DFT results

WMoTeSe3 in P3m1; r2SCAN+rVV10 shifted to the HSE06 gap; refractive index for 589 nm light polarised normal to the c axis: 4.63; RI at 589 nm (along c): 3.58
high-temperature LiBH4; r2SCAN shifted to the HSE06 gap; refractive index for 589 nm light polarised normal to the c axis: 1.56; RI at 589 nm (along c): 1.53
K3Ag2ZnF9 in C2/m, #12; r2SCAN shifted to the HSE06 gap; n(589 nm) at 16° from c: 0.32; RI at 589 nm (vibration direction 15° from a): 0.16; refractive index n along [010] at λ = 589 nm: 0.22
CuZn2AsO6 in C2/c, #15; r2SCAN shifted to the HSE06 gap; RI at 589 nm (vibration direction 33° from a): 2.14; n(589 nm) at 30° from c: 2.53; refractive index n along [010] at λ = 589 nm: 2.76
C8H10N14O4 in P-1, #2; r2SCAN+rVV10 shifted to the HSE06 gap; refractive index at 589 nm in a direction 18° from the b axis: 1.55; RI at 589 nm (vibration direction 50° from a): 1.99; n(589 nm) at 47° from c: 2.12
Li4MgReO6 in C2, #5; r2SCAN shifted to the HSE06 gap; refractive index n along [010] at λ = 589 nm: 0.20; index of refraction along a at a wavelength of 589 nm: 0.80; refractive index along c* at a wavelength of 589 nm: 2.18
TlAgBe2F6 in C2/c, #15; r2SCAN shifted to the HSE06 gap; index of refraction along a at a wavelength of 589 nm: 1.57; refractive index n along [010] at λ = 589 nm: 1.63; RI at 589 nm (along c): 1.65
NiGa2TeO6 in C2/c; r2SCAN+U shifted to the HSE06 gap; refractive index n along [010] at λ = 589 nm: 2.05; RI at 589 nm (vibration direction 24° from a): 2.13; n(589 nm) at 11° from c: 2.16